Simulation summary

crystal; space group; method; result
yttrium nickel borocarbide; I4/mmm; DFT (r2SCAN); "calculated density 6.18 g/cm3; cohesive energy (E_coh) 6.13 eV per atom; D(E_F) 0.55 per eV per atom"
YPt2In; P6_3/mmc; DFT (PBE); bulk modulus 122 GPa